When Sc2GaAlN4 (space group R3m) (at 6 GPa) is calculated with DFT (PBE), the change in volume is -2.674 %.
When 8H-ZnS (space group P63mc) (at 2 GPa) is calculated with DFT (PBEsol), the change in volume is -2.362 %.
When Mn2Sb2O5 (space group P-3m1) (at p = 4.5 GPa) is calculated with rev-vdW-DF2, the change in volume is -5.348 %.
We ran DFT (PBEsol) on Pb2ZrNbO6 (space group P4/mmm) (at p = 5 GPa) and found that its change in volume is -2.588 %.
We ran DFT (PBEsol) on perovskite lutetium chromite (at p = 3 GPa) (remark: not the ground state) and found that its change in volume is -1.366 %.
We ran DFT (PBEsol) on PbSi7C8 (space group P3m1) (at p = 10 GPa) and found that its change in volume is -4.465 %.
We ran DFT (PBEsol) on InGeSbTe4 (space group I-4m2) (at p = 2 GPa) and found that its change in volume is -3.933 %.
We ran DFT (PBEsol) on V2Ir3Cu3 (space group P-4m2) (at p = 15 GPa) and found that its change in volume is -5.167 %.